Formula & Space group & Theory & Result \\
\hline
Rb5NpO6 & C2/m, monoclinic & DFT (r2SCAN) & electrons per atom (filled shells, O 2p) 4.8; band centre from the valence band top (filled shells, O 2p) -1.41 eV \\
Sc3Cu2In4 & C2/m, monoclinic & DFT (r2SCAN) & electrons per atom (filled shells, Sc 3d) 1.9; band centre from the Fermi level (filled shells, Sc 3d) -1.63 eV; electrons per atom (filled shells, Cu 3d) 9.7; band centre from the Fermi level (filled shells, Cu 3d) -3.17 eV; electrons per atom (filled shells, In 5s) 1.2; band centre from the Fermi level (filled shells, In 5s) -6.09 eV \\
Hf3CSb & Cmcm, orthorhombic & DFT (r2SCAN) & electrons per atom (filled shells, Hf 5d) 3.1; band centre from the Fermi level (filled shells, Hf 5d) -2.64 eV; electrons per atom (filled shells, C 2p) 3.3; band centre from the Fermi level (filled shells, C 2p) -3.61 eV; electrons per atom (filled shells, Sb 5s) 1.4; band centre from the Fermi level (filled shells, Sb 5s) -10.65 eV \\
La4Co2Sn5 & C2/m, monoclinic & DFT (r2SCAN) & electrons per atom (filled shells, Sn 5s) 1.4; band centre from the Fermi level (filled shells, Sn 5s) -7.46 eV; electrons per atom (filled shells, Sn 5p) 2.8; band centre from the Fermi level (filled shells, Sn 5p) -2.33 eV \\
KNaPbF6 & P-31c, trigonal & DFT (r2SCAN) & electrons per atom (filled shells, K 3p) 6.0; band centre from the valence band top (filled shells, K 3p) -8.47 eV; electrons per atom (filled shells, Pb 6s) 0.8; band centre from the valence band top (filled shells, Pb 6s) -5.27 eV; electrons per atom (filled shells, Pb 6p) 0.7; band centre from the valence band top (filled shells, Pb 6p) -2.10 eV \\
La9AlGe3S21 & R3 & DFT (r2SCAN) & electrons per atom (filled shells, La 5d) 1.7; electrons per atom (filled shells, La 4f) 0.2; band centre from the valence band top (filled shells, La 4f) -1.32 eV; electrons per atom (filled shells, Al 3p) 1.7; electrons per atom (filled shells, Ge 4s) 1.2; band centre from the valence band top (filled shells, Ge 4s) -9.89 eV \\
RhAu2Sn4 & C2/m & DFT (r2SCAN) & electrons per atom (filled shells, Rh 4d) 8.5; band centre from the Fermi level (filled shells, Rh 4d) -2.60 eV; electrons per atom (filled shells, Au 5d) 9.6; band centre from the Fermi level (filled shells, Au 5d) -5.12 eV; electrons per atom (filled shells, Sn 5s) 1.6; band centre from the Fermi level (filled shells, Sn 5s) -7.19 eV \\
C9H13AgBr2N4S & P-1, triclinic & r²SCAN+rVV10 & electrons per atom (filled shells, Ag 4d) 9.9; band centre from the valence band top (filled shells, Ag 4d) -2.24 eV; electrons per atom (filled shells, C 2p) 2.7; band centre from the valence band top (filled shells, C 2p) -6.35 eV; electrons per atom (filled shells, N 2p) 2.9; band centre from the valence band top (filled shells, N 2p) -6.74 eV \\
KAuTe2 & P4/mbm, tetragonal & r²SCAN+rVV10 & electrons per atom (filled shells, Te 5p) 4.6; band centre from the valence band top (filled shells, Te 5p) -2.07 eV \\
HfZrAgAu & P4mm, tetragonal & DFT (r2SCAN) & electrons per atom (filled shells, Hf 5d) 3.1; band centre from the Fermi level (filled shells, Hf 5d) -2.07 eV; electrons per atom (filled shells, Zr 4d) 3.1; band centre from the Fermi level (filled shells, Zr 4d) -1.63 eV; electrons per atom (filled shells, Ag 4d) 9.7; band centre from the Fermi level (filled shells, Ag 4d) -5.39 eV \\
Ho3Ag4Sn4 & Immm, orthorhombic & DFT (r2SCAN) & electrons per atom (filled shells, Ho 5d) 2.1; band centre from the Fermi level (filled shells, Ho 5d) -2.30 eV; electrons per atom (filled shells, Ag 4d) 9.8; band centre from the Fermi level (filled shells, Ag 4d) -5.43 eV; electrons per atom (filled shells, Sn 5s) 1.4; band centre from the Fermi level (filled shells, Sn 5s) -7.94 eV \\
K4Np3VS8 & R-3m, rhombohedral & r²SCAN+rVV10 & electrons per atom (filled shells, K 3p) 6.0; band centre from the Fermi level (filled shells, K 3p) -14.45 eV; electrons per atom (filled shells, Np 6d) 2.1; electrons per atom (filled shells, Np 5f) 4.1; band centre from the Fermi level (filled shells, Np 5f) -0.92 eV; electrons per atom (filled shells, V 3d) 3.6 \\
LaYMg14 & P-6m2, hexagonal & DFT (r2SCAN) & electrons per atom (filled shells, La 5d) 3.7; band centre from the Fermi level (filled shells, La 5d) -1.32 eV; electrons per atom (filled shells, La 4f) 0.1; band centre from the Fermi level (filled shells, La 4f) -0.88 eV; electrons per atom (filled shells, Y 4d) 3.0; band centre from the Fermi level (filled shells, Y 4d) -1.29 eV \\
hexagonal CoNiP & P-62m & DFT (r2SCAN) & electrons per atom (filled shells, Co 3d) 8.0; band centre from the Fermi level (filled shells, Co 3d) -2.02 eV; electrons per atom (filled shells, Ni 3d) 8.9; band centre from the Fermi level (filled shells, Ni 3d) -2.03 eV; electrons per atom (filled shells, P 3p) 3.7; band centre from the Fermi level (filled shells, P 3p) -5.64 eV \\
Pa3PuN7 & Cmcm & DFT (r2SCAN) & electrons per atom (filled shells, Pu 5f) 5.0; band centre from the valence band top (filled shells, Pu 5f) -1.67 eV; electrons per atom (filled shells, N 2p) 3.6; band centre from the valence band top (filled shells, N 2p) -2.78 eV \\
Ca2RhPd3Sn4 & P-4m2, tetragonal & DFT (r2SCAN) & electrons per atom (filled shells, Rh 4d) 8.5; band centre from the Fermi level (filled shells, Rh 4d) -2.41 eV; electrons per atom (filled shells, Pd 4d) 9.4; band centre from the Fermi level (filled shells, Pd 4d) -3.48 eV; electrons per atom (filled shells, Sn 5s) 1.5; band centre from the Fermi level (filled shells, Sn 5s) -7.72 eV \\
Sr3NiSn3 & C2/m, monoclinic & DFT (r2SCAN) & electrons per atom (filled shells, Ni 3d) 9.0; band centre from the Fermi level (filled shells, Ni 3d) -1.42 eV; electrons per atom (filled shells, Sn 5s) 1.6; band centre from the Fermi level (filled shells, Sn 5s) -7.20 eV; electrons per atom (filled shells, Sn 5p) 3.5; band centre from the Fermi level (filled shells, Sn 5p) -1.90 eV \\
Ba4PtI3 & P2/c, monoclinic & r²SCAN+rVV10 & electrons per atom (filled shells, Ba 5p) 6.0; band centre from the Fermi level (filled shells, Ba 5p) -14.72 eV; electrons per atom (filled shells, Pt 5d) 9.4; band centre from the Fermi level (filled shells, Pt 5d) -3.01 eV; electrons per atom (filled shells, I 5p) 5.7; band centre from the Fermi level (filled shells, I 5p) -5.38 eV \\
Na3Ca2BiO6 & Fddd, orthorhombic & DFT (r2SCAN) & electrons per atom (filled shells, Bi 6s) 1.1; band centre from the valence band top (filled shells, Bi 6s) -7.92 eV; electrons per atom (filled shells, Bi 6p) 1.2; band centre from the valence band top (filled shells, Bi 6p) -3.08 eV; electrons per atom (filled shells, O 2p) 5.2; band centre from the valence band top (filled shells, O 2p) -1.05 eV \\
Rb3LaCe2Te6 & C2/m, monoclinic & r²SCAN+rVV10 & electrons per atom (filled shells, Rb 4p) 6.0; band centre from the valence band top (filled shells, Rb 4p) -11.52 eV; electrons per atom (filled shells, La 5d) 1.8; electrons per atom (filled shells, La 4f) 0.2; band centre from the valence band top (filled shells, La 4f) -1.47 eV; electrons per atom (filled shells, Ce 5d) 1.8 \\
MgIn2Ga4 & Cmmm, orthorhombic & DFT (r2SCAN) & electrons per atom (filled shells, In 5s) 1.2; band centre from the Fermi level (filled shells, In 5s) -4.75 eV; electrons per atom (filled shells, In 5p) 1.7; band centre from the Fermi level (filled shells, In 5p) -3.61 eV; electrons per atom (filled shells, Ga 4s) 1.3; band centre from the Fermi level (filled shells, Ga 4s) -5.55 eV \\
La2Pd3AgGe4 & P-4m2 & DFT (r2SCAN) & electrons per atom (filled shells, La 5d) 2.1; band centre from the Fermi level (filled shells, La 5d) -2.40 eV; electrons per atom (filled shells, La 4f) 0.2; band centre from the Fermi level (filled shells, La 4f) -1.81 eV; electrons per atom (filled shells, Pd 4d) 9.2; band centre from the Fermi level (filled shells, Pd 4d) -3.58 eV \\
TbFeGe2 & P21/m, monoclinic & DFT (r2SCAN) & electrons per atom (filled shells, Tb 5d) 2.2; band centre from the Fermi level (filled shells, Tb 5d) -2.68 eV; electrons per atom (filled shells, Fe 3d) 6.9; band centre from the Fermi level (filled shells, Fe 3d) -2.13 eV; electrons per atom (filled shells, Ge 4s) 1.4; band centre from the Fermi level (filled shells, Ge 4s) -9.17 eV \\
La2IrIn & P4/mmm, tetragonal & DFT (r2SCAN) & electrons per atom (filled shells, La 5d) 2.1; band centre from the Fermi level (filled shells, La 5d) -2.45 eV; electrons per atom (filled shells, La 4f) 0.2; band centre from the Fermi level (filled shells, La 4f) -1.79 eV; electrons per atom (filled shells, Ir 5d) 8.0; band centre from the Fermi level (filled shells, Ir 5d) -2.47 eV \\